Cs$_2$BiF$_6$ in Fm$\bar{3}$m / r2SCAN meta-GGA / Bi–F nearest-neighbor distance: 2.13 Å / Cs–F nearest-neighbor distance: 3.30 Å
Hg$_3$CdS$_4$ in Pmn2$_1$ / r2SCAN+rVV10 / Hg a-axis RMS displacement at 298 K: 0.194 Å / b-axis RMS displacement of Hg at 298 K: 0.194 Å / r.m.s. amplitude of thermal vibration of Hg along the c-axis at T = 298 K: 0.201 Å / Cd a-axis RMS displacement at 298 K: 0.151 Å / b-axis RMS displacement of Cd at 298 K: 0.151 Å / r.m.s. amplitude of thermal vibration of Cd along the c-axis at T = 298 K: 0.154 Å
Sc$_6$RhBi$_2$ in P$\bar{6}$2m / r2SCAN meta-GGA / T$_C$: 184 K
MgRh$_2$IrO$_6$ in R3 / r2SCAN meta-GGA / one-dimensional r.m.s. amplitude of vibration of magnesium atoms at 298 K: 0.068 Å / one-dimensional r.m.s. amplitude of vibration of rhodium atoms at 298 K: 0.050 Å / one-dimensional r.m.s. amplitude of vibration of iridium atoms at 298 K: 0.048 Å / one-dimensional r.m.s. amplitude of vibration of oxygen atoms at 298 K: 0.065 Å
spinel FeCr$_2$S$_4$ in Fd$\bar{3}$m / r2SCAN meta-GGA / opposite-spin valence band edge below the VBM: 0.45 eV / spin splitting between the conduction band edges: 0.40 eV
rhombohedral GeTe / r2SCAN meta-GGA / C33: 30.4 GPa / C44: 27.0 GPa / C66: 36.4 GPa
gamma-Ca$_2$GeO$_4$, aluminum substituting for germanium (Al$_\text{Ge}$), under the most favorable growth conditions for the defect / r2SCAN with HSE06 band edges / defect formation energy at mid-gap: 0.47 eV
Ba$_3$InSi in C2/m / r2SCAN meta-GGA / zz component of the In electric-field-gradient tensor in its principal axis system: 12.4 ×10²¹ V/m² / In quadrupolar asymmetry parameter η$_Q$: 0.61 / abs(C$_Q$) for In: 231 MHz / position of the highest-frequency peak in the indium NQR spectrum: 37.3 MHz / zz component of the Si electric-field-gradient tensor in its principal axis system: -4.52 ×10²¹ V/m² / Si quadrupolar asymmetry parameter η$_Q$: 0.57
V$_2$O$_3$(SeO$_4$)$_2$ in C2/c, vanadium monovacancy (v$_\text{V}$) / r2SCAN with HSE06 band edges / charge-state transition level (2+/3+) referenced to the VBM: 1.16 eV / charge-state transition level (2+/3+) under the CBM: 2.57 eV
Rb$_2$LiPdBr$_6$ in R$\bar{3}$m / HSE06 hybrid DFT / calculated E$_{gap}$: 0.20 eV
Ba$_3$InRh$_2$O$_9$ in P6$_3$/mmc / r2SCAN shifted to the HSE06 gap / calculated E$_{onset}$ − E$_g$: 0.17 eV / photon energy at which the direct absorption coefficient reaches 10 μm⁻¹: 0.97 eV / α at 589 nm (direct transitions only): 16 per μm / ideal solar cell efficiency η (thickness L = 0.5 μm, direct absorption): 23.7 %
Ti$_3$GaC$_2$ MAX phase / HSE06 + SOC / intrinsic electrical conductivity in the c direction divided by the relaxation time at 300 K: 63 ×10¹⁸ per Ω m s / intrinsic electrical conductivity in the c direction divided by the relaxation time at 600 K: 68 ×10¹⁸ per Ω m s / intrinsic electrical conductivity in the c direction divided by the relaxation time at 900 K: 73 ×10¹⁸ per Ω m s
Y$_5$PtGa$_2$ in Pbam / r2SCAN meta-GGA / zz component of the Pt electric-field-gradient tensor in its principal axis system: 24.2 ×10²¹ V/m² / Pt quadrupolar asymmetry parameter η$_Q$: 0.75
BaZnSi in P63/mmc, holes / HSE06 + SOC / absolute Seebeck coefficient S(T = 900 K) at doping level N = 1e+18 cm⁻³: 0 μV/K / absolute Seebeck coefficient S(T = 900 K) at doping level N = 1e+20 cm⁻³: 2 μV/K
Bi$_4$SiSe$_7$ in P$\bar{3}$m1, valence-band holes / r2SCAN + SOC (remark: The undoped crystal's own electrons and holes change the coefficient by 10 μV/K or more up to 10¹⁹ per cm³ at 300 K, up to 10²⁰ at 600 K and up to 10²¹ at 900 K, and the second set's often at heavier doping and lower temperature too. Those values, of which some even have their sign reversed, hang on the gap, and on giving electrons and holes the same relaxation time. r2SCAN usually makes a gap too narrow. HSE06 gives these bands a gap of 0.22 eV) / absolute Seebeck coefficient S(T = 600 K) at doping level N = 1e+19 cm⁻³: -34 μV/K
Ta$_3$Nb$_2$Au$_2$ in P$\bar{1}$, Mössbauer hyperfine parameters of 197Au / r2SCAN meta-GGA / quadrupolar splitting for Au: -1.25 mm/s / zz component of the Au electric-field-gradient tensor in its principal axis system: -11.0 ×10²¹ V/m² / Au quadrupolar asymmetry parameter η$_Q$: 0.67
R-3c Ti2O3(11-20) on I41md NbAs(001) / r2SCAN+rVV10 (remark: the work of separation and contact potential missed their lab checks) / ideal work of separation: 1.06 J/m^2 / work function of Ti$_2$O$_3$ minus that of NbAs: -0.75 eV
GdPtSbO$_6$ in P312 / r2SCAN + SOC / orbital moment per Gd atom (M ∥ c): 0.016 Bohr magnetons / Gd orbital moment for magnetization along [1 $\bar{1}$ 0]: 0.018 Bohr magnetons
K$_4$ZnAs$_2$ in R$\bar{3}$m / r2SCAN + SOC (remark: The undoped crystal's own electrons and holes change the coefficient by 10 μV/K or more up to 10¹⁸ per cm³ at 900 K, and the second set's often at heavier doping and lower temperature too. Those values hang on the gap, and on giving electrons and holes the same relaxation time. r2SCAN usually makes a gap too narrow. HSE06 gives these bands a gap of 1.41 eV) / thermopower S (undoped, a direction, 600 K): -816 μV/K / thermoelectric power of the undoped crystal parallel to the c axis at 600 K: -941 μV/K
MnIrPt$_6$ in C2/m / r2SCAN + SOC / orbital magnetic moment of manganese with spins along [1 0 −0.37]: 0.049 Bohr magnetons / orbital magnetic moment of iridium with spins along [1 0 −0.37]: 0.051 Bohr magnetons / orbital magnetic moment of manganese with spins along the b axis: 0.044 Bohr magnetons / orbital magnetic moment of iridium with spins along the b axis: 0.011 Bohr magnetons
amorphous Zr–O (33.3 at.% Zr and 66.7 at.% O), cobalt substituting for zirconium (Co$_\text{Zr}$) / HSE06 hybrid DFT (remark: this method missed its lab check; a learned potential made the glass) / site-to-site standard deviation of the vertical transition level (-1 → 0) relative to the valence band maximum: 0.15 eV / site-to-site standard deviation of the vertical transition level (-1 → -2) relative to the valence band maximum: 0.23 eV / site-to-site standard deviation of the vertical transition level (-2 → -1) relative to the valence band maximum: 0.17 eV / site-to-site standard deviation of the vertical transition level (-3 → -2) relative to the valence band maximum: 0.27 eV
Ba$_6$Pd$_2$Cu in C2/m / r2SCAN+rVV10 / abs(C$_Q$) for Cu: 4.00 MHz / position of the highest-frequency peak in the copper NQR spectrum: 2.13 MHz
BaAg$_2$GeTe$_3$Se in P1 / r2SCAN+rVV10 / Ge a-axis RMS displacement at 298 K: 0.122 Å / b-axis RMS displacement of Ge at 298 K: 0.116 Å / r.m.s. amplitude of thermal vibration of Ge along the c-axis at T = 298 K: 0.123 Å / Te a-axis RMS displacement at 298 K: 0.137 Å / b-axis RMS displacement of Te at 298 K: 0.137 Å / r.m.s. amplitude of thermal vibration of Te along the c-axis at T = 298 K: 0.134 Å
Ni$_2$Pt$_3$Cu$_3$ in Immm / r2SCAN + SOC / orbital magnetic moment of nickel with spins along the b axis: 0.025 Bohr magnetons / m$_{orb}$(Ni) for M ∥ a: 0.019 Bohr magnetons